Within r2SCAN, HfMgN2 [I4_1/amd, no. 141] is found to have a shear modulus of 158 GPa and a Young's modulus of 377 GPa. Within r2SCAN+D4, Bi2Sb2S3 [R-3m] is found to have a shear modulus of 19 GPa and a Young's modulus of 48 GPa. B2N5Nb12 [Cm, no. 8] (spin polarisation off) was studied in r2SCAN, where its shear modulus equals 127 GPa and its Young's modulus equals 328 GPa. Ti3Co3GaGe2 [P-62m] was studied in r2SCAN, where its shear modulus equals 87 GPa and its Young's modulus equals 220 GPa. O6Sc2SnZr [R3, no. 146] was studied in r2SCAN, where its shear modulus equals 55 GPa and its Young's modulus equals 147 GPa. OZr3 [P6_3/mmc, no. 194] was studied in r2SCAN, where its shear modulus equals 38 GPa and its Young's modulus equals 104 GPa. Within r2SCAN, Co3Ge2Sc3Sn [P-62m, no. 189] is found to have a shear modulus of 62 GPa and a Young's modulus of 157 GPa. CoGeSc [P-62m, no. 189] was studied in r2SCAN, where its shear modulus equals 70 GPa and its Young's modulus equals 175 GPa.